1. Fe2LiOF5 [Pc]: r2SCAN+U conduction-band effective mass normal to the (001) plane 31 m₀